First-principles data

| crystal | symmetry | case | method | remark | defect formation energy [eV] |
|---|---|---|---|---|---|
| Bi2Pd | Fm-3m | neutral Bi vacancy, 24-atom cell, Pd-rich | DFT (r2SCAN) | doubtful | 0.78 |
| Al5Sb3Te3 | Pmm2 | neutral Al vacancy (next to 4 Sb), 44-atom cell, from the pure elements | PBEsol+D3(BJ) | doubtful: it includes the strain energy of another functional's geometry | 2.49 |
| Ti2MoCu | Fm-3m | neutral Mo on the Ti site, 32-atom cell, from the pure elements | hybrid DFT (HSE06) | doubtful: it includes the strain energy of another functional's geometry | 0.82 |
| Ni6GaAl5 | Cmmm | neutral Ga on the Ni site (next to 6 Al and 2 Ga), 36-atom cell, from the pure elements | DFT (PBEsol) | - | 1.75 |
| Ca4RhAg3 | R-3m | neutral Ca vacancy (next to 5 Ag, 6 Ca and 3 Rh), 32-atom cell, from the pure elements | hybrid DFT (HSE06) | doubtful: it includes the strain energy of another functional's geometry | 1.15 |
| Sc5ZrP6 | C2/m | neutral Sc-on-P antisite (site 2 of 2), 36-atom cell, from the pure elements | hybrid DFT (HSE06) | doubtful: it includes the strain energy of another functional's geometry | 6.04 |
| Rb2AgCuBr4Cl2 | I4/mmm | neutral Cu-on-Ag antisite, 40-atom cell, from the pure elements | DFT (PBEsol) | - | -0.19 |
| MgRuAs | Pnma | neutral As vacancy, 24-atom cell, from the pure elements | DFT (PBEsol) | - | 2.94 |
| CaPt2In7 | I4/mmm | neutral In vacancy (12-fold site), 30-atom cell, from the pure elements | vdW-DF-cx | doubtful: it includes the strain energy of another functional's geometry | 1.32 |
| ScIn2S4 | Imma | neutral In vacancy (4-fold site), 28-atom cell, from the pure elements | hybrid DFT (HSE06) | doubtful: it includes the strain energy of another functional's geometry | -1.29 |
| Cu7GaAl4 | P-1 | neutral Cu vacancy (next to 5 Al, 6 Cu and 1 Ga), 24-atom cell, from the pure elements | DFT (LDA) | doubtful: it includes the strain energy of another functional's geometry | 0.97 |
| CaAuZnGa2 | Imm2 | neutral Ga vacancy (5-fold site), 25-atom cell, from the pure elements | DFT (r2SCAN) | - | 1.36 |